Calculated properties

Compound	Space group	Theory	Direct optical absorption onset E_onset at 1 μm⁻¹ [eV]	Calculated E_onset − E_g [eV]	Direct optical absorption onset E_onset at 10 μm⁻¹ [eV]	α at 589 nm (direct transitions only) [per μm]	Maximum theoretical PV efficiency for a 0.5-micrometer-thick absorber (direct absorption only) [%]
RbEu2I5	P2_1/c, No. 14	r2SCAN+rVV10 shifted to the HSE06 gap	3.68	0.16	4.06	0.00	0.7
CsLaGeS4	P2_1/m, No. 11	r2SCAN+rVV10 shifted to the HSE06 gap	3.80	0.50	4.25	0.00	0.4
Ra2TcF8	C2/m, No. 12	r2SCAN shifted to the HSE06 gap	6.06	1.74	7.37	0.00	0.0
MnAlCrO4	Imma, No. 74	r2SCAN+U shifted to the HSE06 gap	4.47	0.69	5.13	0.00	0.0
SrAl2Cl8 (strontium tetrachloroaluminate)	I4_1/acd, No. 142	r2SCAN+rVV10 shifted to the HSE06 gap	7.36	0.28	7.79	0.00	0.0
TlBiCdCl6	P-31c, No. 163	r2SCAN shifted to the HSE06 gap + SOC	3.22	0.01	3.60	0.00	2.6
RbC2AsO6	C2/c, No. 15	r2SCAN shifted to the HSE06 gap	6.31	0.11	6.39	0.00	0.0
BaB2S4	R-3c, No. 167	r2SCAN+rVV10 shifted to the HSE06 gap	3.99	0.10	4.11	0.00	0.0